Crystal & Space group & Method & Directionally averaged hole effective mass (harmonic mean) [m0] \\
\hline
Na2GaH5 & P4/mmm & N12 & 0.796 \\